{"formula": "clean (111) surface of copper", "case": "(cyclopentadienyl)trimethoxohafnium adsorbed on a full inhibitor layer of acetylacetone (enol) (bound by Hacac → C5H7O2* + ½ H2; 2.7 per nm²), less one molecule per cell,, 1.48 nm² cell", "xc": "rev-vdW-DF2//r2SCAN+rVV10", "remark": "not checked against measurements; the inhibitors move aside, over an unknown barrier", "molecular adsorption energy (negative if bound) [eV]": -0.45}
{"formula": "clean (110) surface of tungsten", "case": "reaction Mo(cht)(CO)3 → Mo(cht)(CO)2* + CO* (Mo(cht)(CO)3 = tricarbonyl(cycloheptatriene)molybdenum) at a full inhibitor layer of aniline (bound by aniline → C6H6N* + ½ H2; 2.7 per nm²), 1.48 nm² cell, gas at 10 Pa", "xc": "transition-state theory on rev-vdW-DF2//r2SCAN+rVV10", "remark": "not checked against measurements; from a constrained structure, not a true saddle; the product can fall back, so it assumes a further step that takes 1 s; with estimated vibrations", "log10(r_net / s⁻¹) per site at 150 °C, competing reactions neglected": 0.5, "log10(r_net / s⁻¹) per site at 250 °C, competing reactions neglected": -3.1, "log10(r_net / s⁻¹) per site at 350 °C, competing reactions neglected": -5.5}
{"formula": "amorphous Al2O3 surface with an OH density of 7.2 nm⁻²", "case": "reaction [C6H6N]* + InMe3 → Me* + [C6H6N]InMe2 (InMe3 = trimethylindium) at a full inhibitor layer of aniline (bound by aniline + OH* → C6H6N* + H2O; 4.5 per nm²), 1.11 nm² cell, gas at 10 Pa", "xc": "transition-state theory on ωB97M-V//r2SCAN+rVV10", "remark": "not checked against measurements; one patch of a glass that a learned potential made; the slab has a lower form; with estimated vibrations", "log10(r_net / s⁻¹) per site at 150 °C, competing reactions neglected": -21.1, "log10(r_net / s⁻¹) per site at 250 °C, competing reactions neglected": -16.8, "log10(r_net / s⁻¹) per site at 350 °C, competing reactions neglected": -14.6}
{"formula": "amorphous SiO2 with 4.1 OH per nm²", "case": "reaction O-H* + Ru(EtCp)2 → O-Ru(EtCp)* + EtCpH (Ru(EtCp)2 = bis(ethylcyclopentadienyl)ruthenium) at a full inhibitor layer of (dimethylamino)dimethyl(3,3,3-trifluoropropyl)silane (bound by SiMe2(C2H4CF3)(NMe2) + H* → SiC5H10F3* + C2H7N; 2.1 per nm²), 1.45 nm² cell, gas at 10 Pa", "xc": "transition-state theory on r2SCAN+rVV10", "remark": "not checked against measurements; an unconfirmed saddle; one patch of a glass that a learned potential made; the slab has a lower form; with estimated vibrations", "Arrhenius activation energy of the reaction from the adsorbed state at 250 °C [eV]": 2.78, "log10 of the frequency factor for reaction of the adsorbed molecule in s⁻¹ at 250 °C": 11.1, "log10 k_fwd (k_fwd in s⁻¹, adsorbed reactant) at 250 °C": -15.7, "decadic logarithm of the reverse reaction rate constant, k in s⁻¹, at 250 °C": 6.4, "log10 of the fraction of impinging molecules that react at 250 °C": -27.2}
{"formula": "Ge(100)-(2×1):H with one H per dimer atom", "case": "reaction B2H6 → B2H5* + H* (with further changes of bonds), 1.28 nm² cell", "xc": "r2SCAN+rVV10", "dTS(B–Ge) of the bond formed in the reaction [angstrom]": 2.18, "dTS(H–Ge) of the bond formed in the reaction [angstrom]": 1.68, "B–H separation at the saddle point for the bond that breaks [angstrom]": 1.52, "TS imaginary frequency (lower bound) [cm-1]": 293}
{"formula": "bare TiN(100) surface", "case": "bis(1-dimethylamino-2-propoxo)copper adsorbed on a full inhibitor layer of aniline (bound by aniline → C6H6N* + ½ H2; 4.5 per nm²), 1.78 nm² cell", "xc": "transition-state theory on optB88-vdW//r2SCAN+rVV10", "remark": "not checked against measurements; its electronic state is in doubt; with estimated vibrations", "common logarithm of k_des in s⁻¹ for the molecularly adsorbed species leaving intact at 150 °C": 9.0, "common logarithm of k_des in s⁻¹ for the molecularly adsorbed species leaving intact at 250 °C": 11.0, "common logarithm of k_des in s⁻¹ for the molecularly adsorbed species leaving intact at 350 °C": 12.3}
{"formula": "hydrogen-terminated 4H-SiC(0001) surface with one H bonded to each topmost Si", "case": "reaction Si-H* + HfCp(NMe2)3 → Si-NMe2* + HfH(C5H5)(NMe2)2 (HfCp(NMe2)3 = (cyclopentadienyl)tris(dimethylamido)hafnium), 0.98 nm² cell, gas at 10 Pa", "xc": "transition-state theory on optB88-vdW//r2SCAN+rVV10", "remark": "r2SCAN+rVV10 missed its lab check on sticking probabilities; on the hexagonally stacked one of this polytype's two terraces; with estimated vibrations", "log10(r_net / s⁻¹) per site at 150 °C, competing reactions neglected": -30.7, "log10(r_net / s⁻¹) per site at 250 °C, competing reactions neglected": -25.7, "log10(r_net / s⁻¹) per site at 350 °C, competing reactions neglected": -22.2, "log10(r_net / s⁻¹) per site at 450 °C, competing reactions neglected": -19.7}
{"formula": "clean distorted cubic-phase TaN(100)", "case": "reaction MoO2Cl2 → MoOCl2* + O* at a full inhibitor layer of aniline (bound by aniline → C6H6N* + ½ H2; 3.9 per nm²), 1.54 nm² cell, gas at 10 Pa", "xc": "transition-state theory on rev-vdW-DF2//r2SCAN+rVV10", "remark": "not checked against measurements; from a constrained structure, not a true saddle; its electronic state is in doubt; other bonds change too; the adsorbed precursor is ionized, so this holds only at about one per cell; the ideal slab's distortion is peculiar to this cell; with estimated vibrations", "log10(r_net / s⁻¹) per site at 250 °C, competing reactions neglected": 3.3, "log10(r_net / s⁻¹) per site at 400 °C, competing reactions neglected": 1.1, "log10(r_net / s⁻¹) per site at 550 °C, competing reactions neglected": -1.8}